First-principles data

r2SCAN meta-GGA gives Ca<sub>2</sub>MgAgN (P4/mmm, tetragonal) an unscreened Drude plasma frequency ħω_p of 3.94 eV, a lowest bare plasma energy over all polarisations of 3.31 eV, an energy of the lowest plasmon mode of 1.73 eV, a width of the transparency window above the plasmon of 0.00 eV, a solar energy absorption of an opaque layer of 46 % and a daylight transmission at 10 nm thickness of 53 %.

r2SCAN meta-GGA predicts that LBO (lithium triborate) has a slope of E<sub>g</sub> versus pressure of 55.9 meV/GPa, a calculated change in band gap per unit volumetric strain of -4.84 eV, a calculated volume deformation potential of the minimum direct band gap of -4.84 eV and a bulk modulus −V(∂P/∂V) of 86.5 GPa.

r²SCAN+rVV10 predicts that Cs<sub>3</sub>CeU<sub>2</sub>S<sub>6</sub> (C2/m, monoclinic) has a maximum spin moment within an atomic sphere of 2.56 μB.

r2SCAN meta-GGA predicts that CsNdNb<sub>2</sub>O<sub>7</sub> (Pmc2<sub>1</sub>, orthorhombic) has an average Bader volume per Cs atom of 33.1 Å³, an average Bader volume per Nd atom of 15.5 Å³, an average Bader volume per Nb atom of 9.4 Å³ and an average Bader volume per O atom of 14.5 Å³.